First-principles data

Within HSE06 (relaxed in HSE06) + transition-state theory with r²SCAN prefactors, a-InGaZnO4 (cooled at 270 K/ps) with interstitial H (structure 4, 168 atoms per cell) (remark: a learned potential made the glass; the activation energy is too high, to judge by measurements; the highest saddle's energy is only estimated) is found to have an activation energy of the defect's diffusivity (charge +1, 100 to 400 °C) of 1.40 eV and a log10 of the diffusivity's Arrhenius prefactor in cm²/s (charge +1, 100 to 400 °C) of -1.9.